DFT results

When fcc rhodium (111) surface with one adsorbed carbon atom per cell (cell cross-section parallel to the surface: 100 Å²) is calculated with DFT (r2SCAN), the average Rh-C bonding distance, added atoms to substrate atoms is 1.88 Å.